First-principles data

Q: What does r²SCAN give for Sc2MgSeSTe2 (P1, no. 1) (on the lattice of MgIn2SeSTe2)?
A: The average nearest-neighbor distance ⟨d_NN⟩ is 2.558 Å and the mean bond length between the Sc site and its 4 nearest neighbours is 2.640 Å.

Task: estimate the r²SCAN result for Pb2Cd2SeTe3 (P3m1, no. 156) (on the lattice of Cd2Hg2SeTe3).
Answer: average nearest-neighbor distance ⟨d_NN⟩ 2.760 Å and mean bond length between the Pb site and its 4 nearest neighbours 2.891 Å

Q: What does r²SCAN give for BaPbF6 (R-3m) (on the lattice of BaMoF6)?
A: The average nearest-neighbor distance ⟨d_NN⟩ is 2.145 Å and the mean bond length between the Pb site and its 6 nearest neighbours is 2.059 Å.

Task: estimate the r²SCAN result for In2LiNaTe4 (I-4, no. 82) (+3% shear strain between [001] and [100]).
Answer: average nearest-neighbor distance ⟨d_NN⟩ 2.833 Å, shortest bond length from In to its first coordination sphere 2.796 Å and longest center-to-vertex distance in the In coordination polyhedron 2.821 Å